Simulation summary

| Crystal | Symmetry | Method | Remark | Result |
|---|---|---|---|---|
| ZrSiTe4 | Cmc21, No. 36 | r2SCAN+rVV10 | - | CBM effective mass 0.47 m₀ |
| Y2TiAu3Al4 | P-4m2, No. 115 | r2SCAN | - | E_form -0.67 eV atom⁻¹ |
| C3H8N10O4 | P-1, No. 2 | r2SCAN+rVV10 | - | 2p-projected electron count per C site in the occupied bands 2.1; centroid of the occupied C 2p PDOS (E_VBM = 0) -5.50 eV; 1s-projected electron count per H site in the occupied bands 0.5; centroid of the occupied H 1s PDOS (E_VBM = 0) -6.93 eV; 2p-projected electron count per O site in the occupied bands 4.3; centroid of the occupied O 2p PDOS (E_VBM = 0) -3.60 eV |
| CeMn(PO4)2 | P-3m1, No. 164 | r2SCAN+U | - | VB effective density of states at 300 K 3.6e+20 per cm³; VB1–VB2 splitting in the spin channel of the VBM 0.00 eV; separation of the valence-band edges of the two spin channels 0.96 eV |
| Hf2TiCu4Si4 | Immm, No. 71 | r2SCAN | - | calculated E_gap 0.00 eV |
| ZnPdTeO6 | P-31c, No. 163 | r2SCAN | - | band gap pressure coefficient 7.5 meV/GPa; calculated band-gap deformation potential dE_g/d ln V -1.04 eV; calculated dE_g^dir/d ln V -1.09 eV; incompressibility K 138 GPa |
| Cs2Pt(CN)4Br2 | C2/c, No. 15 | r2SCAN shifted to the HSE06 gap | - | long-wavelength refractive index 1.77; ε_inf 3.15; 589 nm refractive index 1.82; Δn (long-wavelength limit) 0.118; optical birefringence at 589 nm 0.160; V_d 21 |
| Tl3PbIn3Br8 | R-3m | HSE06 | - | calculated lowest direct bandgap 2.19 eV; calculated band-gap energy (incl. SOC) 2.06 eV; calculated minimum vertical band gap in the presence of SOC 2.06 eV |
| EuAg3P2S8 | C2/c, No. 15 | r2SCAN | - | Ag 4d partial density of states at the Fermi level per eV per Ag atom 0.29; Eu 5d partial density of states at the Fermi level per eV per Eu atom 0.076; Eu 4f partial density of states at the Fermi level per eV per Eu atom 3.23; P 3p partial density of states at the Fermi level per eV per P atom 0.016; S 3p partial density of states at the Fermi level per eV per S atom 0.40 |
| Ta2Fe3Pt4 | C2/m, No. 12 | r2SCAN | metallic, and in good metals electrons carry most of the heat | Pugh ratio (K/G) 2.73; longitudinal acoustic velocity 4.56 km s⁻¹; transverse sound velocity 2.26 km s⁻¹; average speed of sound 2.54 km s⁻¹; Debye temperature θ_D 308 K; glass limit of κ_lat 0.84 W/m·K |
| YAu8Zn2 | C2/m, No. 12 | r2SCAN | - | real part of the relative permittivity at 633 nm -17; dielectric loss factor ε″ at 633 nm wavelength 23 |
| ZrPdIn5 | P4/mmm | r2SCAN | - | volume 22.2 Å³/atom |